formula	symmetry	functional	remark	ΔE$_{mix}$ vs. R32 InAlO$_{3}$ and R32 InGaO$_{3}$ [meV/atom]
rhombohedral In$_{2}$AlGaO$_{6}$	R3, no. 146	LDA	doubtful: it includes the strain energy of another functional's geometry	-1.262